Computed values

1. trigonal Co3AuSn2 (space group P-3m1, no. 164), (10-10) facet, slab thickness = 7.5 Å: PBEsol+SOC (remark: doubtful: it includes the strain energy of another functional's geometry) E_surf 1.6 J m-2
2. monoclinic RbLiZnO2 (space group C2/m, no. 12), (1 0 0) facet, slab thickness = 14.3 Å: MACE-MPA-0 (machine-learned potential) E_surf 0.5 J m-2